According to r²SCAN molecular dynamics, the recoil ejection of Si from the surface of bare β-Si$_{3}$N$_{4}$(10$\bar{1}$0) after 2 N → 3 O substitution at 3.0 nm⁻² (kick along the outward normal to Si, 1 Si-N and 3 Si-O bonds to the surface, 1.04 Å below the highest atom, 1.32 nm² cell at 0 K, one trajectory at 22.08 eV recoil) has a restoring force on Si at 42.68 fs of 2.81 eV/Å, a restoring force on Si at 54.22 fs of 1.72 eV/Å, a restoring force on Si at 67.65 fs of 0.79 eV/Å and a restoring force on Si at 82.33 fs of 0.29 eV/Å.